Calculated properties

crystal; symmetry; case; theory; remark; surface formation energy [J/m^2]
CPbZr2 MAX phase; -; (11-20) surface, t_film = 6.7 Å; r2SCAN+SOC; doubtful: it includes the strain energy of another functional's geometry; 1.85
Mo2Ni; I4/mcm; (101) surface, 7.4 Å film; MACE-MPA-0 (machine-learned potential); -; 2.50
AsN2U2; P-3m1; (11-20) surface, t_film = 3.8 Å; r²SCAN; -; 1.29
SnTaTi; I4/mmm; (001) surface, t_film = 7.3 Å; r²SCAN; -; 0.92
Y4RuCu3; P4/mmm; (110) surface, 7.2 Å film; r²SCAN; -; 1.29
TaWN2; Cmc21; (110) surface, 4.1 Å film; r2SCAN+SOC; doubtful: it includes the strain energy of another functional's geometry; 2.62
CrV; Fd-3m; (111) surface, t_film = 10.0 Å; r²SCAN; -; 3.51
CNTaW; P-6m2; (11-20) surface, t_film = 7.3 Å; optB88-vdW; doubtful: it includes the strain energy of another functional's geometry; 3.38
In2PSb; P-3m1; (10-10) surface, 3.4 Å film; r²SCAN; -; 0.48
Ni3Sn2; R-3m; (10-11) surface, t_film = 4.4 Å; HISS; doubtful: it includes the strain energy of another functional's geometry; 1.42
As2Ga2InSb; Imm2; (100) surface, t_film = 6.3 Å; HSE06; doubtful: it includes the strain energy of another functional's geometry; 0.55
LaZr8; I4/mmm; (001) surface, t_film = 4.5 Å; PBEsol; -; 1.28
MoPdTa2; P4/mmm; (110) surface, t_film = 6.9 Å; r²SCAN; -; 2.38
GeMo5Nb6; Immm; (001) surface, t_film = 13.5 Å; HSE03; doubtful: it includes the strain energy of another functional's geometry; 3.04
CoMnNi2Pt2; P2/m; (001) surface, t_film = 12.7 Å; r²SCAN; -; 1.37
Ir8Ti; I4/mmm; (110) surface, t_film = 11.5 Å; PET-OMat-S (machine-learned potential); -; 2.59
Cd2PbSTe2; P3m1; (11-20) surface, t_film = 9.3 Å; HSE06; -; 0.19
AsBiNa6; P-6m2; (11-20) surface, t_film = 7.9 Å; r²SCAN; -; 0.44
Ag2Ba2Se5Th; C2/m; (010) surface, t_film = 4.3 Å; r2SCAN+SOC; doubtful: it includes the strain energy of another functional's geometry; 0.54
Ti4Al5; I4/mmm; (110) surface, 18.3 Å film; HISS; doubtful: it includes the strain energy of another functional's geometry; 2.02
alpha-PbO2-type SnO2; Pbcn; (110) surface, 3.7 Å film; PBEsol; -; 1.15
Ag4RuY5; P4/mmm; (110) surface, t_film = 9.9 Å; HSE06; doubtful: it includes the strain energy of another functional's geometry; 1.12
Mg5IrPd4; P4/mmm; (110) surface, 9.0 Å film; HSE06; doubtful: it includes the strain energy of another functional's geometry; 1.36
GePt2Si2; P21/m; (100) surface, t_film = 11.9 Å; r2SCAN+SOC; doubtful: it includes the strain energy of another functional's geometry; 1.02
Ir4Ti4Zr5; I4/m; (110) surface, t_film = 22.4 Å; r²SCAN; -; 2.20
Hf4NiAl; P4/mcc; (101) surface, 6.1 Å film; PET-OMat-S (machine-learned potential); -; 1.72
Mg3YZn3; P63/m; (0001) surface, t_film = 4.5 Å; r2SCAN+D3(BJ)-ATM; -; 1.06
AsKLi2; Pmmn; (010) surface, t_film = 9.9 Å; LDA; -; 0.48
GeNi; P4/nmm; (001) surface, t_film = 4.8 Å; r²SCAN; -; 1.06
B5N4P; I-4; (100) surface, t_film = 9.0 Å; mBEEF; doubtful: it includes the strain energy of another functional's geometry; 2.97
ErGeSn; Cmcm; (001) surface, t_film = 4.0 Å; PBEsol; -; 0.83
AlInSe2; Cc; (010) surface, t_film = 4.3 Å; HISS; doubtful: it includes the strain energy of another functional's geometry; 0.34